First-principles data

Al4NPAs2 (space group P-4m2) was studied in r²SCAN, where its hole effective mass m_h* harmonically averaged over directions equals 0.328 m₀.
ordered Sn0.5Ge0.5 (space group C2/m) (pressurized to 6 GPa) was studied in r²SCAN, where its V/N equals 26.3 Å^3/atom.